DFT results

ordered Mg$_{0.75}$Hg$_{0.25}$O (Cm) | HSE | HSE06 differential Raman cross section per unit volume of the most intense peak above 50 cm⁻¹: 77.6 10⁻⁹ per cm and steradian | total Raman scattering efficiency above 50 cm⁻¹ (HSE06, LO modes excluded): 378.1 10⁻⁹ per cm and steradian | area of the dominant Raman line normalised to that of the whole spectrum, from the HSE06 hybrid functional: 21 % | HSE06 maximum zone-center phonon frequency without the non-analytical term correction: 569 1/cm